Calculated properties

With AMSET (r2SCAN's bands fitted to HSE06's, without spin-orbit coupling), we obtain for LiNbO3-type ZnSnO3 (R3c) (temperature: 300, bands: hse06, carriers: electrons, doping: 19) an AMSET thermopower at n = 10¹⁹ cm⁻³ and T = 300 K of -107 μV/K, a peak n-type thermoelectric power factor S²σ at 300 K from AMSET of 3.3 μW/(cm K²), a peak n-type thermoelectric power factor S²σ at 300 K along the most favorable axis, from AMSET of 3.3 μW/(cm K²), an AMSET peak σS² along the most favourable axis divided by σS² along the least favourable axis at equal n-type doping and 300 K of 1.0 and a peak n-type ZT at 300 K with an assumed lattice thermal conductivity of 0.09.